DFT results

| formula | system | functional | remark | lowest removal energy found among the sites, with any ligands supplied by the surface [eV] |
|---|---|---|---|---|
| initially bare Si0.5Ge0.5(100), with buckled dimers (p(2×2)), after adsorbing 8.2 Br per nm² | removal of one surface atom as SiBr4(g), 1.23 nm² cell | RPBE//r²SCAN+rVV10 | not checked against measurements; a rebuilt layer, which a real surface needn't reach; an upper bound; one random arrangement of the alloy | 1.22 |
| reconstructed fluorinated h-La2O3(0001) with F, after substitution of 5.0 O nm⁻² by 2 F apiece | removal of one surface atom as LaF3(g), 1.20 nm² slab cell | rev-vdW-DF2//r²SCAN+rVV10 | not checked against measurements; an upper bound | 4.80 |